When a single Mo adatom on Mo(110) under 1.5% of biaxial compression is calculated with transition-state theory on RPBE with r²SCAN+rVV10's prefactor (remark: not checked against measurements), the hopping rate per path in the easiest direction at 25 °C is 750 s⁻¹, the hopping rate per path in the easiest direction at 100 °C is 59000 s⁻¹, the hopping rate per path in the easiest direction at 250 °C is 8.5e+06 s⁻¹ and the hopping rate per path in the easiest direction at 400 °C is 1.3e+08 s⁻¹.
We ran transition-state theory on RPBE with r²SCAN+rVV10's prefactor on an isolated Cu adatom on 2 ML of pseudomorphic Nb on W(110) (remark: not checked against measurements; the added element's arrangement is assumed) and found that its hopping rate per path in the easiest direction at 25 °C is 1.6e+08 s⁻¹, its hopping rate per path in the easiest direction at 100 °C is 9.6e+08 s⁻¹, its hopping rate per path in the easiest direction at 250 °C is 7.4e+09 s⁻¹ and its hopping rate per path in the easiest direction at 400 °C is 2.3e+10 s⁻¹.